First-principles data

Q: What does r²SCAN give for WCrO4 in Cmmm?
A: The compression modulus is 246 GPa.

Task: estimate the r²SCAN result for VAgCl5 in P-1.
Answer: compression modulus 16 GPa